Calculated properties

Sc2InN3(100) surface (P4/nmm), film thickness 9.6 Å | PBEsol | workfunction: 3.67 eV
Y8Bi3SbTe4 (R-3m), neutral vacancy on the Te sublattice (site 1 of 2), cell size N_atoms = 32 | PBEsol | D(E) averaged from about 0.4 eV below to about 0.4 eV above E_F: 0.431 states/eV per atom
ZrSnS2Se2 (C2/m), In on the Sn site, 1 out of 6 | rVV10 | D(E) averaged from about 0.4 eV below to about 0.4 eV above E_F: 0.365 states/eV per atom
Ga3AlNP3 (Pmm2), In on the Ga site (site 3 of 3), 1 out of 12 | MACE-MPA-0 (machine-learned potential) | ΔE_sub: 0.83 eV
Sr2TeBr2(11-20) surface (P-3m1), film thickness 7.1 Å | WC | CBM depth below vacuum: 2.23 eV
AgVF6 (R-3) | N12 | calculated largest spacing between adjacent energy levels near the Fermi level: 1.073 eV | calculated energy gap between occupied and unoccupied states: 1.073 eV
Y3Co (Pnma), (001) surface, 9.3 Å film | BEEF-vdW | workfunction: 3.47 eV
V2CrMn (P4/mmm) | HSE06 | D(E) averaged from about 0.4 eV below to about 0.4 eV above E_F: 0.482 states/eV per atom
TiNb2AlC3 (R3m), vanadium on the Nb site (6-fold site), 1 out of 8 | r2SCAN | D(E) averaged from about 0.4 eV below to about 0.4 eV above E_F: 0.430 states/eV per atom
Ag2BrI (P63mc), two-dimensional structure, 3 layers thick | PBE0@PBE (remark: doubtful) | CBM depth below vacuum: 4.49 eV
BiTeSeCl4 (P-1) | r²SCAN+D3(BJ) | enthalpy of mixing ΔH_mix from the P-1 end members BiTe2Cl4 and BiSe2Cl4: -21.89 meV atom⁻¹
SrNiCuSi(11-20) surface (P-6m2), film thickness 10.1 Å | PET-OMat-S (machine-learned potential) | surface formation energy: 1.04 J/m2
TiSi3C4 (Amm2) | RS-DDH | calculated largest spacing between adjacent energy levels near the Fermi level: 2.227 eV | calculated energy gap between occupied and unoccupied states: 2.227 eV
ZrAu2Ga, (110)-oriented slab, about 9 Å thick, with copper in place of the outermost gold | HSE06 | calculated VBM–CBM gap: 0.00 eV
Pb2CdSeTe2(010) surface (Imm2), film thickness 9.3 Å | r²SCAN+SOC | valence band maximum below the vacuum level: 4.57 eV
Ni3ZnC (Pm-3m), Mg on the Zn site, 1 out of 8 | r2SCAN | lattice constant a: 3.740 angstrom | average nearest-neighbor distance at the 12-coordinate dopant site: 2.784 angstrom | per-atom volume change ΔV/V_0: 0.663 %
scheelite-type BaMoO4 (I41/a) | HSE06 | calculated largest spacing between adjacent energy levels near the Fermi level: 5.732 eV | calculated energy gap between occupied and unoccupied states: 5.732 eV; vs expt.: optical gap 4.47 eV (scheelite, powder, ball-milled 30 min at 850 rpm, crystallite size 27 nm, UV-Vis absorption)
Mg2CdZn2Se5 (R3m), (11-20) surface, 8.2 Å film | HSE06 | surface formation energy: 0.37 J/m2
WTiMo2Te8 (P1), neutral Ti antisite on the Mo site (site 1 of 2), cell size N_atoms = 24 | r²SCAN+rVV10 | D(E) averaged from about 0.4 eV below to about 0.4 eV above E_F: 0.592 states/eV per atom
RhCo5Al6 (P4/mmm) | r2SCAN | D(E) averaged from about 0.4 eV below to about 0.4 eV above E_F: 0.444 states/eV per atom
ErMn2Si2 (I4/mmm), Hf on the Er site, 1 out of 5 | PBEsol | D(E) averaged from about 0.4 eV below to about 0.4 eV above E_F: 1.298 states/eV per atom | spin polarization near the Fermi level: -56.26 % | total magnetization of the cell: 27.97 μ_B | highest spin magnetic moment among all atomic sites: 2.596 μ_B
Mn5Si3 (P63/mcm) | LDA | D(E) averaged from about 0.4 eV below to about 0.4 eV above E_F: 1.179 states/eV per atom
CoPdZn6 (P4/mmm), Au on the Pd site, 1 out of 4 | PET-OMat-S (machine-learned potential) | ΔE_sub: 0.89 eV
Ni3Sb (I4/mmm) | HSE06 | D(E) averaged from about 0.2 eV below to about 0.2 eV above E_F: 0.266 states/eV per atom
Ti3TaC2 (R-3m), Ge on the C site (next to 6 Ti), 1 out of 8 | r²SCAN+SOC (remark: doubtful: it includes the strain energy of another functional's geometry) | ΔE_sub: 3.68 eV
Mg4TeS3O16 (P-43m) | PBEsol | median of the energy distribution of optical transitions: 11.42 eV
MgCu2V2O8 (C2/m), Cl on the O site (next to 2 Cu and 1 V), 1 out of 16 | PBEsol (remark: not the ground state) | D(E) averaged from about 0.4 eV below to about 0.4 eV above E_F: 0.223 states/eV per atom | spin polarization near the Fermi level: -23.36 % | total magnetization of the cell: 2.893 μ_B | highest spin magnetic moment among all atomic sites: 0.525 μ_B
B2 CoGa (Pm-3m), As on the Co site, 1 out of 16 | MS-PBEl (remark: doubtful: it includes the strain energy of another functional's geometry) | ΔE_sub: 2.19 eV
Mn4IrCoSi2 (P-4m2), Rh on the Ir site, 1 out of 4 | PBEsol | ΔE_sub: -0.11 eV
Nb2Tl5S4Cl9 (Immm), Si on the Tl site (6-fold site), 1 out of 10 | LDA (remark: doubtful: it includes the strain energy of another functional's geometry) | ΔE_sub: 2.61 eV
RbCl3(100) surface (P-1), film thickness 22.0 Å | r2SCAN | average distance from each atom to its closest neighbor: 2.546 angstrom | film thickness (nucleus to nucleus): 21.05 angstrom | minimum distance between any two atoms: 2.262 angstrom
TiNb4TaC6 (P1), neutral vacancy on the C sublattice (next to 5 Nb and 1 Ti), cell size N_atoms = 36 | r2SCAN | average outward breathing displacement of the defect's nearest neighbours: 0.115 angstrom | maximum host-atom displacement: 0.137 angstrom